compound & symmetry & system & method & energy relative to the unstrained structure [meV per atom] & average in-plane normal stress (+ tensile, − compressive) [GPa] \\
\hline
orthorhombic Sc$_2$Se$_3$ & Pnma, #62 & +4.5% biaxial strain parallel to (001) & SevenNet-0 (machine-learned potential) & 19.99 & 3.107 \\